formula, case, theory, remark, IE (higher-E_vac face) [eV], ionization potential (IP) at the face with the lower vacuum level [eV], E_EA on the high-vacuum-level side of the film [eV], electron affinity χ at the face with the lower vacuum level [eV], calculated bandgap energy (counting any surface states) [eV]
freestanding (010)-oriented monoclinic Hf0.5Zr0.5O2 (P21/c) thin film with a thickness of 6 cation layers, "layer-by-layer Hf/Zr alternation, 1 O per surface exchanged for Cl (2 Cl per O) in a 27 Å² cell", HSE06 on r2SCAN+rVV10 geometries, not checked against measurements; the k-mesh can miss a band edge, 8.46, 7.99, 3.94, 3.47, 4.52